Compound; Space group; Functional; Result
BaHfGe3O9; P321; r2SCAN; volume per atom 15 Å³ per atom
LiTi2TaN4; Pmma; r2SCAN; "shear modulus μ 198 GPa; elastic modulus (E) 480 GPa"
La2YO3; P-3m1; r2SCAN; volume per atom 16 Å³ per atom
Mg4Ni3Ga2O10; C2/m; HSE06; "computed direct gap E_g^dir 4.29 eV; ρ 5.25 g cm⁻³"